Computed values

## Cd₄HgSe₅ [I4̄m2]
r²SCAN results
lowest zone-centre optic mode frequency (negative when imaginary): 22.25 cm⁻¹
lattice thermal conductivity (κ_xx + κ_yy + κ_zz)/3 at 300 K: 1.500 W/m-K
κ_L (⊥ c, 300 K): 1.671 W/m-K
mean κ_lat of the monoisotopic crystal at T = 300 K: 1.512 W/m-K

## Be₅Pt [F4̄3m], (001) biaxial strain, ε_∥ = -3.6%, ε_⊥ = 0
MS2 results
strain-induced change in total energy: 37.35 meV atom⁻¹
avg. in-plane stress (+ = tension): -19.98 GPa

## Cs₂K₂ZnP₂ [R3̄m], +1.5% equibiaxial strain in (112̄0)
GGA-PBEsol results
strain-induced change in total energy: 1.649 meV atom⁻¹
avg. in-plane stress (+ = tension): 0.462 GPa

## LaIrZn [P-6m2], +1.6% uniaxial strain along [1-100]
SOGGA results
volume per atom: 21.0 Å^3/atom

## NaNbS2 [P63/mmc], on the lattice of NaNbSe2
GLLB-SC results
calculated minimum direct band gap: 1.419 eV

## MgZn₂S₂Se [Imm2]
GGA-PBEsol results
volume per atom: 21.3 Å^3/atom

## CsRbAuSb [P2₁/m]
SevenNet-0+D3(BJ) (machine-learned potential) results
remark: doubtful: it relaxed to a cell whose proportions differ from the given one's by over 8%
K_0: 17 GPa

## CsRbTe [P4/nmm]
PBEsol+D3(BJ)-ATM results
volume per atom: 50.0 Å^3/atom

## CsIrSe₂ [R3̄m], at the lattice parameters of CsIrS₂
GGA-PBEsol results
lowest zone-centre optic mode frequency (negative when imaginary): 80.18 cm⁻¹
relative permittivity ε_r (electronic contribution, averaged over directions): 11.60
static refractive index n(0) averaged over directions: 3.406

## Cd₃Zn₃S₂Te₄ [P3m1]
CAM-B3LYP results
volume per atom: 29.0 Å^3/atom

## TiTaNbIr [F-43m]
PBEsol+SOC results
density of states within about 0.2 eV of the Fermi energy: 0.742 states/eV per atom
average Fermi velocity: 3.609 10⁵ m/s

## PdAl2 [Fm-3m], +1.2% biaxial strain in the (001) plane
optB88-vdW results
density of states within about 0.2 eV of the Fermi energy: 0.397 states/eV per atom
average Fermi velocity: 10.46 10⁵ m/s
strain-induced change in total energy: 2.002 meV atom⁻¹
avg. in-plane stress (+ = tension): 1.490 GPa

## CaLa₂Ir [R3m]
r2SCAN+SOC results
calculated bandgap energy: 0.00 eV

## SrRuIrSi₂ [I4̄m2]
HSE results
calculated bandgap energy: 0.00 eV

## In₄TeSeS₂ [R3m]
rVV10 results
volume per atom: 30.5 Å^3/atom

## ScNbO₄ [I4₁/a]
HLE17 results
average electron effective mass: 2.13 m0

## HfTiSi₂O₈ [I4̄m2]
DFT-LDA results
formation enthalpy: -3.41 eV per atom

## Ca₂BiSb₂ [Immm], -1.2% equibiaxial strain in (100)
GGA-PBEsol results
volume per atom: 29.1 Å^3/atom

## IrGe₂ [I4/mcm]
GGA-PBEsol results
remark: without LO-TO splitting
highest-frequency Γ mode without LO–TO splitting: 264 cm⁻¹

## Nb₄AsP₃ [Cm]
r²SCAN results
formation enthalpy: -1.03 eV per atom

## Ra2LaSbO6 [R-3]
GGA-PBEsol results
remark: doubtful
directional harmonic mean hole mass ⟨1/m_h*⟩⁻¹: 9.295 m0

## K₄Cu₄SeS₃ [Imm2], +2.4% equibiaxial strain in (010)
r²SCAN results
volume per atom: 22.9 Å^3/atom

## HfTiZn2 [P4mm], on the lattice of HfTiAg2
PET-MAD-S 1.6 (machine-learned potential) results
remark: without LO-TO splitting
highest-frequency Γ mode without LO–TO splitting: 220 cm⁻¹

## PdAuAg [I4mm]
r²SCAN results
volume per atom: 16.5 Å^3/atom